DFT results

PdMnLa4N4 in Cmmm
functional: GGA-PBEsol
cell volume per atom: 17.4 A^3/atom